With r2SCAN, we obtain for Ag substituting for Mg in BaMgCu2 (space group R-3m) (1 in 8) an a-axis length of 4.529 Å, a lattice parameter c of 16.63 Å, an average distance from the dopant site to its 6 nearest neighbors of 2.620 Å and a ΔV/V (per-atom volumes) of -0.884 %.
With EAM (force field), we obtain for rhombohedral W₅Ta₂ (space group R-3m, No. 166) (remark: without LO-TO splitting) a highest phonon wavenumber at q = 0 (without LO–TO splitting) of 193 cm⁻¹.
Calculations on Zn substituting for Mg in MgSn2 (space group R32) (1 in 8) with HSE06 (remark: doubtful) yield a DOS within ~0.4 eV of EF of 0.373 states/eV per atom.
With r²SCAN+D3(BJ), we obtain for a neutral P-on-As antisite (P_As) in tetragonal Ga₃PAsSb (space group P-4m2, No. 115) (24 atoms per supercell, pure elements as reference) (remark: doubtful: it includes the strain energy of another functional's geometry) an E_form of -0.03 eV.
Calculations on Zr2Ti3Al3 (space group F222) with r2SCAN yield a volume per atom of 17.9 Å³ per atom.
With r2SCAN, we obtain for orthorhombic Ti₂Hf₃C₂N₃ (space group Imm2, No. 44) a volume per atom of 11.2 Å³ per atom.
Calculations on a neutral Ru-site vacancy (V_Ru) (6-fold site) in triclinic Pt₂Ru₃La₈ (space group P-1, No. 2) (26 atoms per supercell, pure elements as reference) with HSE06 (remark: doubtful: it includes the strain energy of another functional's geometry) yield an E_form of 0.52 eV.
With HSE06, we obtain for rhombohedral Sn₃Cu₂ (space group R-3c, No. 167) a DOS within ~0.2 eV of EF of 0.347 states/eV per atom.
With LDA, we obtain for Au substituting for Pt in Ru4Pt (space group P63/mmc) (25% Au) a DOS within ~0.4 eV of EF of 0.939 states/eV per atom.
Calculations on a (100)-oriented tetragonal Pt₈Hf surface (space group I4/mmm, No. 139) (16.8 Å thick film) with PET-MAD-S 1.6 (machine-learned potential) yield a γ_surf of 2.21 J/m^2.
With PBEsol, we obtain for a neutral Pd-site vacancy (V_Pd) in tetragonal Sn₂AgPdLa (space group P4/nmm, No. 129) (30 atoms per supercell) a DOS within ~0.4 eV of EF of 0.456 states/eV per atom.
Calculations on tetragonal NiCs₂Cl₅ (space group I4mm, No. 107) with PBEsol yield a calculated energy band gap of 0.51 eV.
Calculations on a (001)-oriented orthorhombic AgHfSc surface (space group Pnma, No. 62) (12.1 Å thick film) with HSE06 yield a calculated energy band gap of 0.00 eV.
Calculations on tetragonal ordered W₂.₅Mo₀.₅Al (space group P-4m2, No. 115) with HISS yield a DOS within ~0.4 eV of EF of 0.308 states/eV per atom.
Calculations on a neutral Mg-site vacancy (V_Mg) in tetragonal RuSc₂MgC (space group P4/mmm, No. 123) (30 atoms per supercell, pure elements as reference) with GAM (remark: doubtful: it includes the strain energy of another functional's geometry) yield an E_form of 2.13 eV.
With r²SCAN0, we obtain for a neutral Zn-site vacancy (V_Zn) in orthorhombic Zn₂MgS₃ (space group Cmc2₁, No. 36) (48 atoms per supercell) a calculated widest gap in the density of states around EF of 3.307 eV, a total spin moment ms of the cell of 2 Bohr magnetons and a largest single-site spin moment (m_max) of 0.331 Bohr magnetons.
Calculations on Nb substituting for Zr (Nb_Zr) in orthorhombic In₃Ir₂TiZr₂ (space group Amm2, No. 38) (site fraction 1/6) with PET-MAD-S 1.6 (machine-learned potential) yield a substitutional energy of 1.20 eV.
With r²SCAN+SOC, we obtain for Sb substituting for Sn (Sb_Sn) (next to 4 Sn and 2 Te) in tetragonal Sn₃Te (space group P4/mmm, No. 123) (site fraction 1/24) (remark: doubtful: it includes the strain energy of another functional's geometry) a substitutional energy of 0.09 eV.
With r²SCAN+D3(BJ), we obtain for monoclinic WTa₃S₇Se (space group Cm, No. 8) an a-axis length of 5.715 Å, a b of 3.300 Å and a lattice parameter c of 24.63 Å.
With r2SCAN, we obtain for Cd substituting for Zn (Cd_Zn) in kesterite ZnCu₂GeTe₄ (site fraction 1/4) an a-axis length of 6.054 Å, a lattice parameter c of 12.04 Å, an average distance from the dopant site to its 4 nearest neighbors of 2.787 Å and a ΔV/V (per-atom volumes) of 1.462 %.
With rVV10, we obtain for Cl substituting for S (Cl_S) in monoclinic Bi₂Cu₂LaS₂O₄ (space group C2/m, No. 12) (site fraction 1/8) (remark: doubtful: it relaxed to a cell whose proportions differ from the given one's by over 8%) a substitutional energy of -1.23 eV.
Calculations on a (010)-oriented monoclinic NiIrCr surface (space group P2₁/m, No. 11) (6.2 Å thick film) with TM yield an electron work function of 5.28 eV.
Calculations on a (110)-oriented tetragonal MoNb₂Hf surface (space group P4/mmm, No. 123) (4.6 Å thick film) with r²SCAN+SOC yield an electron work function of 4.35 eV.
Calculations on a sheet of Ag2BrI (space group P63mc) (2 layers) with r²SCAN+D3(BJ) (remark: doubtful) yield an E_vac − E_CBM of 4.67 eV.